Calculated properties

compound & space group & system & method & remark & result \\
\hline
methylated amorphous SiO$_2$ with 2.8 × 10¹⁴ Si-CH$_3$/cm² and 1.4 × 10¹⁴ OH/cm² (SiOCH model) & - & inhibitor layer of hexamethyldisilazane (bound by SiMe3(NHSiMe3) + H* → SiC3H9* + SiC3H11N), 1.45 nm² of surface per supercell & ωB97M-V//r2SCAN+rVV10 & r2SCAN+rVV10 missed its lab check on layers' densities and losses; another form might fill its gaps; one patch of a glass that a learned potential made; the slab may have a lower form & saturation density of molecules, until sites are exhausted or further molecules bind over 0.5 eV more weakly than the first 0.7 molecules per nm² \\
zinc-blende GaAs & F-43m & Si on Ga's site next to a vacancy of As, net spin 0 μB at charge 0 and 1 μB at charge -1 & DD-r2SCAN & the same atoms are lower as another defect; such values missed their lab check & vertical optical ionization energy, electron to the conduction band, initial charge state -1 0.60 eV; E$_{em}$^vert (h⁺ capture, initial q = -1) 0.75 eV \\
fcc Cu(111) substrate with a thin melt-and-quench TiN coating & - & layer with 43 atoms nm⁻², mean of 2 structures, cell cross-section 89 Å² & PBEsol + Boltzmann transport & the same calculation in r2SCAN missed its lab check; a learned potential made the layer; so thin a layer can crystallize, which makes the result depend on the cell & fraction of drift momentum lost in surface scattering, 1 - p (0 if specular) 0.894; resistivity increase due to surface scattering times film thickness, per surface, for thick films 10.32 μΩ cm nm \\
Nb$_3$Al$_2$C & P4$_1$32 & structure optimized with r2SCAN & r²SCAN & - & ρλ at constant λ 35.0 ×10⁻¹⁶ Ω m² \\
ZrSiO$_4$ in the amorphous state & - & one He atom, min.-energy site, 1 cell, d(center–nearest atom) = 2.53 Å in pristine glass, min. contact d(He···O) = 2.56 Å & r2SCAN+rVV10 & not checked against measurements; a learned potential made the glass & binding energy of the dissolved species in the host (free gas as zero, negative if bound) 0.03 eV; ZPE correction to E$_{sol}$ 0.04 eV \\
amorphous In-Ga-Zn oxide (In:Ga:Zn = 1:3:6) & - & O atom (bonded to 1 Ga and 2 Zn; 2.84 Å from the defect) at interstitial H (charge -1; as H on metal; nearest metals Zn at 1.6 Å, Ga at 2.4 Å, Zn at 2.8 Å, Zn at 2.9 Å and Zn at 3.0 Å) & r²SCAN & not checked against measurements; a learned potential made the glass; usually not the lowest form at this charge; without the cell's charged background, about 0.2 eV higher per unit of positive charge; with the core hole its sign may differ & initial-state O 1s binding energy relative to the average for oxygen in the defect-free film -0.33 eV; initial-state O 1s core-level binding energy shift relative to the same atom in the defect-free structure -0.07 eV \\
excess chlorine atom in a-Ti$_{42}$Si$_8$N$_{50}$ & - & averaged over cells, tunneling neglected & PBEsol + harmonic transition-state theory on rescaled r2SCAN geometries and vibrations & not checked against measurements; a most stable site has a host atom moved to another place, and a lower one may have been missed; the glass itself settled at a site, which makes this unsure; a site's energy may be too low, if the glass itself settled; the glass itself settled at a saddle, which makes this unsure; mostly host atoms move at a saddle, so the prefactor is poor; for H in metallic glasses such barriers are mostly above the measured ones; a learned potential made the glass; may be off by several orders of magnitude & log₁₀[D(25 °C)/(m²/s)] -68.7; log₁₀[D(100 °C)/(m²/s)] -56.3; log₁₀[D(400 °C)/(m²/s)] -34.3 \\
dissociation of adsorbed SiCl$_2$F into SiClF* and Cl* on Si-terminated NbSi$_2$(10$\bar{1}$2) & - & - & r2SCAN+rVV10//rev-vdW-DF2 & the same calculation in rev-vdW-DF2 missed its lab check & activation barrier relative to the adsorbed reactant 0.15 eV \\
decomposition of surface-bound SiF$_2$CH$_3$ to surface-bound CH$_3$ and SiF$_2$ on silicon-terminated C54-TiSi$_2$(111) & - & - & rev-vdW-DF2 & this method missed its lab check & activation barrier relative to the adsorbed reactant 0.74 eV \\
isolated C⁰–Ni⁰ atom pair & - & zero of energy at infinitely separated atoms, lowest electronic state obtained & scalar-relativistic r2SCAN & not checked against measurements & pair interaction energy at an interatomic distance of 0.1 Å 11827.1 eV; pair interaction energy at an interatomic distance of 0.125 Å 8220.8 eV; pair interaction energy at an interatomic distance of 0.15 Å 5964.8 eV; pair interaction energy at an interatomic distance of 0.2 Å 3389.6 eV; pair interaction energy at an interatomic distance of 0.25 Å 2081.1 eV; pair interaction energy at an interatomic distance of 0.3 Å 1365.3 eV \\
the gas-phase dissociation W(NtBu)2(NMe2) → W(NtBu)2 + NMe2 & - & - & B2GP-PLYP-D3(BJ)//ωB97X-D3(BJ) & not checked against measurements & D_0 4.01 eV \\
interstitial H in amorphous Ga-Zn oxide (Ga:Zn = 1:1) & - & charge -1, as a hydroxyl whose O is bonded to Ga at 1.95 Å, Zn at 2.05 Å, with the next O 2.51 Å from H & r²SCAN & a learned potential made the glass; this method's wavenumbers just missed their lab check & calculated harmonic O-H stretch frequency 3682 1/cm; d_O-H 0.970 angstrom; Bader charge of the hydrogen atom 0.59 e \\